Within HSE06 (relaxed in HSE06), an O vacancy holding two H in amorphous In-Ga oxide (In:Ga = 1:2) (mean over sites) (remark: a learned potential made the glass; not checked against measurements) is found to have a reaction energy (eV/H) for vacancy filling from gaseous H2, empty q = +2, filled q = 0, Fermi level pinned at the CBM, negative = favorable of 0.07 eV.
Within HSE06 hybrid DFT, an O vacancy holding one H in amorphous In-Si oxide (In:Si = 5:1) (mean over 4 sites with 4 In around the site) (remark: a learned potential made the glass; not checked against measurements) is found to have a reaction energy (eV/H) for vacancy filling from gaseous H2, empty q = +2, filled q = +1, Fermi level pinned at the CBM, negative = favorable of -0.36 eV.